Simulation summary

r2SCAN+D3(BJ)-ATM predicts that CaO2 [C2/c] has a lowest Γ-point phonon frequency excluding acoustic modes (imaginary reported as negative) of 171.8 cm⁻¹, a mean high-frequency relative permittivity of 3.214 and a direction-averaged n(0) of 1.793. When CaO2 (tetragonal, I4/mmm) is measured, the refractive index is 1.895 (at 589 nm).

HSE06 gives BaPt3 [R-3m] a lowest Γ-point phonon frequency excluding acoustic modes (imaginary reported as negative) of 17.74 cm⁻¹.

r²SCAN predicts that Sn4Si3C [P3m1, no. 156] (+2.25% biaxial strain in the (0001) plane, other dimensions held) has a lowest Γ-point phonon frequency excluding acoustic modes (imaginary reported as negative) of 47.93 cm⁻¹.

PBEsol gives KHg2AlS4 [I222] (at 1.5 GPa) a lowest Γ-point phonon frequency excluding acoustic modes (imaginary reported as negative) of 40.66 cm⁻¹, a mean high-frequency relative permittivity of 6.192 and a direction-averaged n(0) of 2.488.

r²SCAN gives TiIn [P4/mmm, no. 123] a lowest Γ-point phonon frequency excluding acoustic modes (imaginary reported as negative) of 170.6 cm⁻¹.

MACE-MPA-0 (machine-learned potential) gives Sr2In2O5 [I-42m, no. 121] a lowest Γ-point phonon frequency excluding acoustic modes (imaginary reported as negative) of 118.5 cm⁻¹.

PBEsol predicts that HfTi2Os3Al6 [Imm2, no. 44] has a lowest Γ-point phonon frequency excluding acoustic modes (imaginary reported as negative) of 68.80 cm⁻¹.

r²SCAN predicts that CsCu2BiCl6 [R-3, no. 148] has a lowest Γ-point phonon frequency excluding acoustic modes (imaginary reported as negative) of 23.17 cm⁻¹, a mean high-frequency relative permittivity of 3.291, a direction-averaged n(0) of 1.814 and a signed birefringence (n_ε − n_ω) of -0.308.